First-principles data

the Bethe-Salpeter equation for an X-ray absorption spectrum (on r2SCAN's bands) run on monoclinic NaH2F6B [C2] finished: cross-section at the first peak of the B K edge by the Bethe-Salpeter equation = 16.528 Mb